Simulation summary

amorphous In-Ga oxide (In:Ga = 1:5), O atom (bonded to 1 In and 2 Ga; 3.67 Å from the defect) at interstitial H (charge -1; as a hydroxyl; nearest metals Ga at 2.5 Å, Ga at 2.5 Å, Ga at 2.6 Å, Ga at 2.6 Å and Ga at 3.0 Å) by r2SCAN (remark: not checked against measurements; a learned potential made the glass; metals trap two of the electrons, and in HSE06 such forms are almost never as stable as charge +1; without the cell's charged background, about 0.2 eV higher per unit of positive charge; with the core hole its sign may differ) → initial-state O 1s binding-energy shift (relative to its element's mean in the defect-free film) -0.77 eV, initial-state O 1s binding-energy shift (relative to the same atom without the defect) 0.08 eV
amorphous Ga-Zn oxide (Ga:Zn = 1:2), O atom (bonded to 1 Ga and 3 Zn; 2.84 Å from the defect) at an O vacancy with one H 2.4 Å away (charge -1; as H on metal; the missing O was bonded to 1 Ga and 3 Zn; the metals nearest to the vacant site are Zn at 1.6 Å, Ga at 1.8 Å, Zn at 2.0 Å, Zn at 2.5 Å and Zn at 3.5 Å) by r2SCAN (remark: not checked against measurements; a learned potential made the glass; metals trap two of the electrons, and in HSE06 such forms are almost never as stable as charge +1; without the cell's charged background, about 0.2 eV higher per unit of positive charge; with the core hole its sign may differ) → initial-state O 1s binding-energy shift (relative to its element's mean in the defect-free film) 0.27 eV, initial-state O 1s binding-energy shift (relative to the same atom without the defect) -0.24 eV
amorphous multicomponent oxide with In, Ga and Zn cations in a mole ratio of 2:3:1, O atom (bonded to 2 In and 1 Ga; 3.00 Å from the defect) at an O vacancy holding one H (charge +1; as H on metal; the missing O was bonded to 3 In; nearest metals In at 2.0 Å, In at 2.1 Å, In at 2.4 Å, Ga at 3.1 Å and Zn at 3.3 Å) by r2SCAN (remark: not checked against measurements; a learned potential made the glass; without the cell's charged background, about 0.2 eV higher per unit of positive charge; with the core hole its sign may differ) → initial-state O 1s binding-energy shift (relative to its element's mean in the defect-free film) 0.18 eV, initial-state O 1s binding-energy shift (relative to the same atom without the defect) 0.18 eV
amorphous Ga-Zn oxide (Ga:Zn = 1:1), O atom (bonded to 1 Ga and 3 Zn; to 1 Ga and 2 Zn without the defect; 2.70 Å from the defect) at interstitial H (charge -1; as H on metal; nearest metals Zn at 1.6 Å, Zn at 1.8 Å, Ga at 2.9 Å, Zn at 3.2 Å and Zn at 3.3 Å) by r2SCAN (remark: not checked against measurements; a learned potential made the glass; usually not the lowest form at this charge; without the cell's charged background, about 0.2 eV higher per unit of positive charge; with the core hole its sign may differ) → initial-state O 1s binding-energy shift (relative to its element's mean in the defect-free film) 0.12 eV, initial-state O 1s binding-energy shift (relative to the same atom without the defect) 0.40 eV
amorphous In-Ga oxide (In:Ga = 1:2), O atom (bonded to 1 In and 2 Ga; 3.86 Å from the defect) at interstitial H (charge +1; as a hydroxyl; nearest metals Ga at 2.5 Å, In at 2.9 Å, In at 2.9 Å, Ga at 3.0 Å and Ga at 3.2 Å) by r2SCAN (remark: not checked against measurements; a learned potential made the glass; the structure isn't a minimum in HSE06; without the cell's charged background, about 0.2 eV higher per unit of positive charge; with the core hole its sign may differ) → initial-state O 1s binding-energy shift (relative to its element's mean in the defect-free film) 0.60 eV, initial-state O 1s binding-energy shift (relative to the same atom without the defect) 0.03 eV
amorphous multicomponent oxide with In, Ga and Zn cations in a mole ratio of 2:1:1, O atom (bonded to 2 In and 1 Ga; 3.74 Å from the defect) at an O vacancy with one H 2.3 Å away (charge -1; as H on metal; the missing O was bonded to 1 In and 2 Ga; the metals nearest to the vacant site are Ga at 1.7 Å, In at 1.7 Å, Ga at 2.2 Å, Zn at 3.2 Å and In at 3.2 Å) by r2SCAN (remark: not checked against measurements; a learned potential made the glass; it may ionize in a larger cell; metals trap two of the electrons, and in HSE06 such forms are almost never as stable as charge +1; without the cell's charged background, about 0.2 eV higher per unit of positive charge; with the core hole its sign may differ) → initial-state O 1s binding-energy shift (relative to its element's mean in the defect-free film) 0.48 eV, initial-state O 1s binding-energy shift (relative to the same atom without the defect) 0.06 eV
amorphous Ga₂O₃, O atom (bonded to 3 Ga; 3.48 Å from the defect) at interstitial H (charge -1; as a hydroxyl; nearest metals Ga at 2.5 Å, Ga at 2.5 Å, Ga at 2.8 Å, Ga at 2.9 Å and Ga at 3.1 Å) by r2SCAN (remark: not checked against measurements; a learned potential made the glass; metals trap two of the electrons; without the cell's charged background, about 0.2 eV higher per unit of positive charge; with the core hole its sign may differ) → initial-state O 1s binding-energy shift (relative to its element's mean in the defect-free film) -0.86 eV, initial-state O 1s binding-energy shift (relative to the same atom without the defect) -0.12 eV
amorphous In-Ga oxide (In:Ga = 2:1), O atom (bonded to 2 In and 2 Ga; to 3 In and 2 Ga without the defect; 3.27 Å from the defect) at an O vacancy holding two H (charge +2; as one H on metal and a hydroxyl; the missing O was bonded to 2 In and 2 Ga; nearest metals Ga at 1.8 Å, Ga at 1.9 Å, In at 2.7 Å, In at 3.2 Å and Ga at 3.5 Å) by r2SCAN (remark: not checked against measurements; a learned potential made the glass; includes a lasting rearrangement of the glass; without the cell's charged background, about 0.2 eV higher per unit of positive charge; with the core hole its sign may differ) → initial-state O 1s binding-energy shift (relative to its element's mean in the defect-free film) 0.32 eV, initial-state O 1s binding-energy shift (relative to the same atom without the defect) 0.20 eV